DFT results

compound & system & theory & remark & stable charge with the Fermi level at the VBM of Ge [e] & stable charge with the Fermi level at the CBM of Ge [e] \\
\hline
a Ge dangling bond (backed by three Ge) near the interface of GeO2 on Ge(001) (model 2) & 0.0 Å into the Ge from interface 2 & HSE06 & one site in one model; shallow levels aren't counted & 0.00 & -1 \\
Ge dangling-bond defect of the Ge_2O≡Ge type near the interface of HfO$_{2}$ on Ge(001) & in the germanium layer, 0.3 Å away from interface 2 with HfO$_{2}$, bottom (001) face & HSE06 & one site in one model; shallow levels aren't counted & 0.00 & -1 \\